ScHfFe4 [F-43m], -3% biaxial strain parallel to (110) | PBEsol | volume: 13 Å³/atom
Gd2CdO2Se2 [P4_2/nmc] | PBE+U | largest spin moment on one atom: 6.850 μB